* SiH4 (space group C2/c): HSE06+BSE median energy of the optical transitions 6.853 eV
* Ba2La2O5 (space group P4/mmm): GGA-PBEsol formation energy -2.94 eV/atom
* ordered In0.5Ga0.5P (space group P3m1): r²SCAN hole mass (harmonic mean over directions) 0.275 m_e
* InSiTe3, sheet, -1.5% biaxial strain in its plane: r²SCAN hole mass (harmonic mean over directions) 0.325 m_e, energy relative to the unstrained cell 4.753 meV/atom, mean in-plane stress, positive in tension -1.188 N/m